Simulation summary

Calculations on monoclinic Pt2Cu2AsPS4 in Cm, monoclinic with LDA yield a density of states within about 0.4 eV of the Fermi level of 0.158 states/eV per atom.
With r²SCAN, we obtain for tetragonal Pt2CuAg5 in I4/mmm, tetragonal a density of states within about 0.4 eV of the Fermi level of 0.294 states/eV per atom, a highest zone-centre vibration of the computed cell of 200.0 cm⁻¹ and an energy of mixing from PtCu3 and PtAg3 in the Pm-3m structure of 48.10 meV/atom.
With r²SCAN, we obtain for orthorhombic K2AuBr3Cl in Amm2, orthorhombic a density of states within about 0.4 eV of the Fermi level of 0.313 states/eV per atom and a highest zone-centre vibration of the computed cell of 234.7 cm⁻¹.
Calculations on beta-diniobium carbide with r²SCAN yield a density of states within about 0.4 eV of the Fermi level of 0.447 states/eV per atom.
Calculations on rhombohedral aluminum in R-3m, rhombohedral with WC yield a density of states within about 0.4 eV of the Fermi level of 0.393 states/eV per atom.
Calculations on tetragonal Ta3TiV2C6 in P4mm, tetragonal with OFR2 yield a density of states within about 0.4 eV of the Fermi level of 0.450 states/eV per atom.
With GGA-PBEsol, we obtain for tetragonal HfGeSe4 in I41/a, tetragonal (+2.4% uniaxial strain along [100]) a density of states within about 0.4 eV of the Fermi level of 0.301 states/eV per atom, an energy relative to the unstrained cell of 3.347 meV/atom and a uniaxial stress, positive in tension of 1.936 GPa.
With r²SCAN, we obtain for HfZr4TiN6 in P4mm a density of states within about 0.4 eV of the Fermi level of 0.346 states/eV per atom.
With GGA-PBEsol, we obtain for cubic Sc3GeC in Pm-3m, cubic a density of states within about 0.4 eV of the Fermi level of 0.439 states/eV per atom and a highest zone-centre vibration of the computed cell of 577.2 cm⁻¹.
With HSE, we obtain for tetragonal NiIn2 in I4/mcm, tetragonal a density of states within about 0.4 eV of the Fermi level of 0.358 states/eV per atom.
With LDA, we obtain for orthorhombic CuSiS3 in Pmma, orthorhombic a density of states within about 0.4 eV of the Fermi level of 0.397 states/eV per atom.
Calculations on orthorhombic PdAu3 in Imm2, orthorhombic with r²SCAN yield a density of states within about 0.4 eV of the Fermi level of 0.333 states/eV per atom, a highest zone-centre vibration of the computed cell of 165.3 cm⁻¹ and an energy of mixing from Pd and Au in the P63/mmc structure of -75.31 meV/atom.
Calculations on orthorhombic Ag3Y6Al2In in Immm, orthorhombic with HSE12s yield a density of states within about 0.4 eV of the Fermi level of 0.520 states/eV per atom.
Calculations on Ta2Ni4Al3Ga3 in I4/mmm (on the lattice of V2Ni4Al3Ga3) with GGA-PBEsol yield a density of states within about 0.4 eV of the Fermi level of 0.408 states/eV per atom.
With WC, we obtain for MgMo2O4 in Fd-3m (at 9 GPa) a density of states within about 0.4 eV of the Fermi level of 0.446 states/eV per atom.
With r2SCAN-L, we obtain for C40 VSi2 in P6222 a density of states within about 0.4 eV of the Fermi level of 0.460 states/eV per atom.